Si<sub>4</sub>TiZr (No. 51), (110) surface plane, thickness t = 7.6 Å by r2SCAN => work function 4.18 eV
AuBaMg<sub>2</sub> (No. 63), (001) surface plane, thickness t = 4.2 Å by r²SCAN+SOC => work function 2.95 eV
Ag<sub>4</sub>Sc<sub>5</sub>Zn (No. 123), (101) surface plane, thickness t = 13.2 Å by r2SCAN => work function 3.47 eV
S<sub>6</sub>Sn<sub>5</sub> (No. 12), (010) surface plane, thickness t = 5.6 Å by r2SCAN => work function 4.91 eV
Cu<sub>3</sub>Ga<sub>3</sub>Pd (No. 176), (0001) surface plane, thickness t = 4.2 Å by r2SCAN => work function 4.74 eV
Cu<sub>2</sub>Ga<sub>4</sub>NiSr (No. 166), (10-10) surface plane, thickness t = 3.6 Å by PBEsol => work function 4.03 eV
HfNb<sub>2</sub>Sn<sub>2</sub>Zr (No. 107), (100) surface plane, thickness t = 4.0 Å by HSE06 => work function 4.01 eV
MoV (No. 227), (110) surface plane, thickness t = 4.3 Å by HSE06 => work function 4.60 eV
Au<sub>6</sub>Cu<sub>5</sub> (No. 71), (001) surface plane, thickness t = 5.9 Å by PBEsol (remark: doubtful) => work function 5.08 eV
RhRuSi<sub>2</sub>Sr (No. 119), (100) surface plane, thickness t = 6.2 Å by LDA => work function 3.72 eV
Sc8Ta (I4/mmm), (001) surface, 6.7 Å film by HSE06 => work function 3.12 eV
Ni<sub>3</sub>Sr<sub>2</sub> (No. 71), (100) surface plane, thickness t = 4.2 Å by LDA => work function 2.96 eV